{"compound": "gaseous Cr(triaz)3", "system": "triaz: 1,3-diisopropyltriazenido", "method": "PBE0-D3(BJ)", "shortest Cr-N distance (centre to ligand) [Å]": 2.019, "longest Cr-N distance (centre to ligand) [Å]": 2.038, "intrinsic atomic orbital charge on the central Cr [e]": 1.23, "Bader charge on the central Cr [e]": 1.78}